First-principles data

GeSb2S4 (I-4m2) | r2SCAN | formation energy -0.15 eV per atom
Rb4CuAgP2 (C2/m), ordered, space group C2/m, 33% unlike pairs | vdW-DF2 (remark: doubtful: it includes the strain energy of another functional's geometry) | formation energy -0.45 eV per atom
Rb2MnI6 (Fm-3m) | r2SCAN | formation energy -1.19 eV per atom
Hf2In2C (R-3m) | HSE06 (remark: doubtful: it includes the strain energy of another functional's geometry) | formation energy -0.62 eV per atom
IrRhGe4 (P4/mmm) | PBEsol | formation energy -0.31 eV per atom
Sr4MgZn3Ge4 (C2/m) | r2SCAN | formation energy -0.60 eV per atom
NaSnSb (P6_3mc) | PBEsol | formation energy -0.23 eV per atom
LaIrCu (Imma) | PET-MAD-S 1.6 (machine-learned potential) | formation energy -0.49 eV per atom
Rb2NaNF6 (Fm-3m) | LDA | formation energy -1.83 eV per atom
Cr3Te4 (R-3) | PBEsol | formation energy -0.14 eV per atom
MgZrPdIn (F-43m) | MS-B86bl | formation energy -0.48 eV per atom
TaCo2In (P4/mmm) | HSE06 (remark: doubtful: it includes the strain energy of another functional's geometry) | formation energy -0.18 eV per atom
AuSn4P2 (C2/m) | r2SCAN | formation energy 0.00 eV per atom
YCo2P2 (P4/nmm) | HSE06 (remark: doubtful: it includes the strain energy of another functional's geometry) | formation energy -0.95 eV per atom
Mg2Zn2S3Se (R3m) | SCAN+rVV10 (remark: doubtful: it includes the strain energy of another functional's geometry) | formation energy -1.24 eV per atom
TiMo3Ge8 (Pm) | MS2 (remark: doubtful: it includes the strain energy of another functional's geometry) | formation energy -0.27 eV per atom
In4Ga2Se5S (P3m1) | BLYP+D3(BJ) (remark: doubtful: it includes the strain energy of another functional's geometry) | formation energy -0.56 eV per atom
ordered Al0.5Ga0.5B2 (Fddd) | r2SCAN | formation energy 0.20 eV per atom
tI16-B2CO | mBEEF | formation energy -0.97 eV per atom
NiPbH6 (R-3m) | RPA@r2SCAN | formation energy 0.30 eV per atom
Sc2OsAg (P4/mmm) | r2SCAN (remark: doubtful: it includes the strain energy of another functional's geometry) | formation energy -0.48 eV per atom
PdAg3Au3In5 (P3m1) | PET-OMat-S (machine-learned potential) | formation energy -0.09 eV per atom
LaAu2ZnPb (P4/nmm) | optB88-vdW (remark: doubtful: it includes the strain energy of another functional's geometry) | formation energy -0.43 eV per atom
BaAg2MnS4 (I222) | optB88-vdW (remark: doubtful: it includes the strain energy of another functional's geometry) | formation energy -0.94 eV per atom
KMnBr6 (R-3) | PBEsol | formation energy -0.86 eV per atom
Sb2CuTe4 (P3m1) | HSE06 (remark: doubtful: it includes the strain energy of another functional's geometry) | formation energy 0.05 eV per atom
Ru4IrNiAl6 (P4mm) | PBEsol | formation energy -0.72 eV per atom
NbVTi2O8 (C222) | PBEsol | formation energy -2.86 eV per atom
Pb2BiInS5 (Cmc2_1) | PBEsol | formation energy -0.52 eV per atom
La2PbTiO6 (R3) | RPA@r2SCAN | formation energy -2.96 eV per atom
ZrFeSb (P6_3mc) | r2SCAN (remark: doubtful) | formation energy -0.40 eV per atom
TiCo2NiSi5 (P3m1) | PBEsol | formation energy -0.60 eV per atom